water molecule taken up intact or as two OH groups by a loosely packed amorphous InGaZnO$_4$ network of density 4.75 g/cm³, Fermi level at the conduction band minimum, against water vapour | r2SCAN (remark: a learned potential made the glass; not checked against measurements, and a related check on crystals missed; without dispersion) | standard deviation over sites beside voids of the formation energy (charge 0, as two hydroxyls) 0.35 eV | standard deviation over sites beside voids of the formation energy (charge 0, as a whole molecule) 0.18 eV
one added water molecule (whole or as two hydroxyls) in amorphous In-Zn oxide (In:Zn = 1:1), Fermi level at the conduction band minimum, against water vapour | HSE06 (relaxed in HSE06) (remark: a learned potential made the glass; not checked against measurements, and a related check on crystals missed; without dispersion) | standard deviation over sites beside voids of the formation energy (charge 0, as two hydroxyls) 0.33 eV | standard deviation over sites beside voids of the formation energy (charge 0, as a whole molecule) 0.32 eV
one added water molecule (whole or as two hydroxyls) in amorphous In-Zn oxide (In:Zn = 5:1), Fermi level at the conduction band minimum, against water vapour | DD-PBE0 (remark: a learned potential made the glass; not checked against measurements, and a related check on crystals missed; without dispersion) | standard deviation over sites beside voids of the formation energy (charge 0, as two hydroxyls) 0.29 eV | standard deviation over sites beside voids of the formation energy (charge 0, as a whole molecule) 0.42 eV
molecular O$_2$ interstitial defect in amorphous InZnO (In/Zn = 1/5), Fermi level at the conduction band minimum, against O2 gas | HISS (remark: a learned potential made the glass; not checked against measurements, and a related check on crystals missed; without dispersion; the sites that gave a value needn't be typical) | standard deviation among sites neighboring voids of the formation energy of the defect with charge 0 0.45 eV
molecular H$_2$ trapped interstitially in an amorphous In/Ga/Zn oxide, In:Ga:Zn = 1:3:6, Fermi level at the conduction band minimum, against H2 gas | HISS (remark: a learned potential made the glass; not checked against measurements) | standard deviation of the formation energy of intact H$_2$ over void-adjacent sites in charge state 0 0.10 eV
an interstitial H2 molecule in amorphous In-Ga-Zn oxide (In:Ga:Zn = 2:1:2), Fermi level at the conduction band minimum, against H2 gas | HSE06 (remark: a learned potential made the glass; not checked against measurements) | standard deviation of the formation energy of intact H$_2$ over void-adjacent sites in charge state 0 0.12 eV
H2O impurity (one molecule, intact or as two OH) in amorphous 3:1:2 In-Ga-Zn oxide, Fermi level at the conduction band minimum, against water vapour | r2SCAN (remark: a learned potential made the glass; not checked against measurements, and a related check on crystals missed; without dispersion) | standard deviation over sites beside voids of the formation energy (charge 0, as two hydroxyls) 0.43 eV | standard deviation over sites beside voids of the formation energy (charge 0, as a whole molecule) 0.22 eV
molecular N$_2$ interstitial defect in amorphous InGaO (In/Ga = 3/1), Fermi level at the conduction band minimum, against N2 gas | DD-PBE0 (remark: a learned potential made the glass; not checked against measurements; without dispersion) | standard deviation among sites neighboring voids of the formation energy of the defect with charge 0 0.24 eV
an interstitial O2 molecule in amorphous In-Ga-Zn oxide (In:Ga:Zn = 2:1:1), Fermi level at the conduction band minimum, against O2 gas | DD-PBE0 (remark: a learned potential made the glass; not checked against measurements, and a related check on crystals missed; without dispersion) | standard deviation among sites neighboring voids of the formation energy of the defect with charge 0 0.55 eV | standard deviation among sites neighboring voids of the formation energy of the defect with charge -1 0.31 eV | standard deviation among sites neighboring voids of the formation energy of the defect with charge -2 0.32 eV
an interstitial H2 molecule in amorphous In2O3, Fermi level at the conduction band minimum, against H2 gas | HSE06 (relaxed in HSE06) (remark: a learned potential made the glass; not checked against measurements) | standard deviation of the formation energy of intact H$_2$ over void-adjacent sites in charge state 0 0.07 eV
molecular O$_2$ interstitial defect in amorphous InGaO (In/Ga = 2/1), Fermi level at the conduction band minimum, against O2 gas | HSE06 (relaxed in HSE06) (remark: a learned potential made the glass; not checked against measurements, and a related check on crystals missed; without dispersion) | standard deviation among sites neighboring voids of the formation energy of the defect with charge 0 0.63 eV | standard deviation among sites neighboring voids of the formation energy of the defect with charge -1 0.49 eV | standard deviation among sites neighboring voids of the formation energy of the defect with charge -2 0.64 eV
an interstitial H2 molecule in amorphous In-Ga-Zn oxide (In:Ga:Zn = 1:2:1), Fermi level at the conduction band minimum, against H2 gas | HSE06 (relaxed in HSE06) (remark: a learned potential made the glass; not checked against measurements) | standard deviation of the formation energy of intact H$_2$ over void-adjacent sites in charge state 0 0.10 eV
molecular O$_2$ trapped interstitially in an amorphous In/Ga/Zn oxide, In:Ga:Zn = 3:2:1, Fermi level at the conduction band minimum, against O2 gas | HSE06 (remark: a learned potential made the glass; not checked against measurements, and a related check on crystals missed; without dispersion) | standard deviation among sites neighboring voids of the formation energy of the defect with charge 0 0.39 eV | standard deviation among sites neighboring voids of the formation energy of the defect with charge -1 0.27 eV | standard deviation among sites neighboring voids of the formation energy of the defect with charge -2 0.29 eV
molecular H$_2$ interstitial defect in amorphous GaZnO (Ga/Zn = 1/5), Fermi level at the conduction band minimum, against H2 gas | DD-PBE0 (remark: a learned potential made the glass; not checked against measurements) | standard deviation of the formation energy of intact H$_2$ over void-adjacent sites in charge state 0 0.09 eV
molecular H$_2$ trapped interstitially in an amorphous In/Ga/Zn oxide, In:Ga:Zn = 5:1:6, Fermi level at the conduction band minimum, against H2 gas | HISS (remark: a learned potential made the glass; not checked against measurements) | standard deviation of the formation energy of intact H$_2$ over void-adjacent sites in charge state 0 0.14 eV
an interstitial O2 molecule in amorphous In-Zn oxide (In:Zn = 1:3), Fermi level at the conduction band minimum, against O2 gas | r2SCAN (remark: a learned potential made the glass; not checked against measurements, and a related check on crystals missed; without dispersion) | standard deviation among sites neighboring voids of the formation energy of the defect with charge 0 0.42 eV | standard deviation among sites neighboring voids of the formation energy of the defect with charge -1 0.34 eV | standard deviation among sites neighboring voids of the formation energy of the defect with charge -2 0.24 eV